Calculated properties

Task: estimate the collision-limit rate theory on CCSD(T)//ωB97X-D3(BJ) result for gas-phase ligand exchange between HfH2Cl2 and AlH3 to form HfH3Cl and AlH2Cl (remark: not checked against measurements; no saddle was found, and the real rate may be far lower; the pair may be trapped as a complex).
Answer: log10 of an upper limit on the rate constant (cm³ molecule⁻¹ s⁻¹) at 100 °C in the high-pressure limit -17.2, log10 of an upper limit on the rate constant (cm³ molecule⁻¹ s⁻¹) at 200 °C in the high-pressure limit -15.4, log10 of an upper limit on the rate constant (cm³ molecule⁻¹ s⁻¹) at 300 °C in the high-pressure limit -14.2 and log10 of an upper limit on the rate constant (cm³ molecule⁻¹ s⁻¹) at 400 °C in the high-pressure limit -13.3

Q: What does binary-encounter-Bethe (BEB) theory on G0W0 levels//ωB97X-D3(BJ) give for gaseous HfMeCl (name: chloro(methyl)hafnium) (remark: not checked against measurements)?
A: The electron-impact TICS at 8 eV is 0.347 Å², the electron-impact TICS at 10 eV is 1.13 Å², the electron-impact TICS at 12 eV is 1.99 Å², the electron-impact TICS at 15 eV is 3.94 Å², the electron-impact TICS at 20 eV is 6.94 Å² and the electron-impact TICS at 30 eV is 10.4 Å².

Q: What does PBE0-D3(BJ)/SMD//B3LYP-D4 give for the reaction of H3PO4 with Si(OH)F2–OSiH3 (model compound for SiO2) that cleaves the Si–O linkage in aqueous solution (no explicit water beyond the model, etchant concentration 1 mol·L⁻¹, associative mechanism) (remark: this method missed its lab check; the change with temperature is unreliable)?
A: The log10 of the Eyring rate constant per bond (s⁻¹) at 80 °C and 1 M etchant is 3.4 and the log10 of the Eyring rate constant per bond (s⁻¹) at 160 °C and 1 M etchant is 3.5.

Q: What does r2SCAN+rVV10 give for an N atom (in C6H18N3Ta; bonded to 2 C and Ta; one of 3 alike) of the adsorbed product of the step O-H* + O-Ta(NMe2)4* → (O)2Ta(NMe2)3* + HNMe2 (earlier: Ta(NMe2)5 binds at O-H and loses NMe2 as HNMe2) on am-Ta2O5 with a surface OH concentration of 4.7 per nm² (surface coverage 0.79 nm⁻²) (remark: one small patch, and a learned potential made the glass; the surface is metastable, as it has a lower form; the product may have lower forms)?
A: The N-C bond distance is 1.46 angstrom, the N-Ta bond distance is 1.97 angstrom and the height relative to the topmost heavy atom of the surface before adsorption is 1.2 angstrom.

Task: estimate the HSE06 on r2SCAN+rVV10 geometries result for tetragonal (P42/nmc) ZrO2 with Mg on 6.25% of the cation sites and compensating vacancies on 3.12% of the O sites (clamped to the polar phase's (001) plane at +2% biaxial strain, in its own lowest orientation, one quasi-random Zr30Mg2O62 cell) (remark: not checked against measurements; the tetragonal cell is distorted, and is tetragonal only on average).
Answer: HOMO energy relative to the polar Pca2_1 film, anion-aligned -0.11 eV and CBM position referenced to the CBM of the polar Pca21 film, using anion alignment 0.12 eV

Q: What does r2SCAN+rVV10 give for a vacuum-separated Hf0.5Zr0.5O2 (100) slab containing 6 cation planes and constructed from the antipolar orthorhombic structure (space group Pbca) (cations ordered in alternating Hf and Zr planes, 3 H2O added to each face of the 27 Å² surface cell, Miller indices for a 10.0 × 5.2 × 5.1 Å cell) (remark: not checked against measurements)?
A: The ⟨d_bond⟩ in cation layer 1 from the surface (both faces averaged) is 2.134 angstrom, the ⟨d_bond⟩ in cation layer 2 from the surface (both faces averaged) is 2.141 angstrom and the ⟨d_bond⟩ in cation layer 3 from the surface (both faces averaged) is 2.141 angstrom.

Q: What does r²SCAN give for an Al–Na defect pair (AlZn–NaZn) in zinc-blende ZnS (space group F-43m, cubic) (charge 0, Cs symmetry, local vibrational mode: the 4th highest of 5 found about its light atoms, mostly of atoms other than the defect's Al) (remark: the defect has a further local mode, which wasn't calculated; may lie within the host's longitudinal optical band)?
A: The squared amplitude of the normalized mass-weighted eigenvector on a nearby S atom (3rd largest value among 3 such atoms) is 0.06 and the kinetic energy distribution (KED) fraction for one sodium atom in the vicinity of the defect is 0.03.

Task: estimate the PBEsol ΔSCF on r2SCAN+rVV10 geometries result for a Mn atom (in C7H9Mn; bonded to 5 C, and to Si of the surface) of the adsorbed product of the step Si-H* + Mn(EtCp)2 → Si-Mn(EtCp)* + EtCpH on H–Si(100)(2×1) with one Si–H bond per dimer atom (surface coverage 0.85 nm⁻²) (remark: not checked against measurements; the free molecule's spin state is unsure; the product may have lower forms; less sure, as electrons probably drifted into a level that the hole pulls down; about the mean of a spin-split line; less sure for a transition metal in a compound).
Answer: core-level Mn 2p3/2 binding-energy shift (relative to Mn bonded to 8 C in gaseous Mn(MeCp)(CO)3) -0.96 eV

Task: estimate the rev-vdW-DF2 result for an ordered monolayer of the thiol C11H22S (R-SH → RS* + ½ H2, R = undec-10-enyl) on clean Co(0001) (areal density 5.44 nm⁻², 2-molecule supercell) (remark: not checked against measurements).
Answer: ΔE_rxn per molecule (vs uncoated surface + gas, negative if favourable) -2.52 eV, reaction energy per unit area relative to the uncoated surface and gas-phase molecules (negative = favorable) -13.7 eV/nm² and work function of the bare surface 5.23 eV

Q: What does r2SCAN+rVV10 give for acetic acid adsorbed on TiN(111), with a full layer of F in the places of the next N (molecular adsorption, coverage 1.08 nm⁻²) (remark: an idealized termination)?
A: The net Bader charge of the adsorbate is 0.01 e and the adsorption-induced work function change is -0.08 eV.

Q: What does rev-vdW-DF2 on r2SCAN+rVV10 geometries give for the reaction Ti-O + H2 → Ti-H + H-O of one molecule with one Ti-O bond in amorphous SrTiO3 (mean over 3 typical bonds) (remark: the same calculation in r2SCAN+rVV10 missed its lab check on reaction energies; a learned potential made the glass; the search is unsure in glasses with a metal; reducing the cations instead may be far more favourable; at some sites the attacked bond doesn't fully break)?
A: The E(product) − E(empty glass) − E(free molecule) is 1.23 eV.

Q: What does r²SCAN give for C on O's site next to Si on Hf's site in HfO2 (space group Pca21) (charge +1, at a 4-fold site of O, C1 symmetry, atom: the defect's Si, with 3 O and 1 C as neighbours)?
A: The Einstein wavenumber ν̃_E in the stiffest direction with the remaining atoms held fixed is 630 cm^-1, the single-atom vibrational frequency along the axis of intermediate stiffness with all other atoms frozen is 609 cm^-1 and the lowest principal Einstein frequency of the atom with the rest of the lattice held fixed is 519 cm^-1.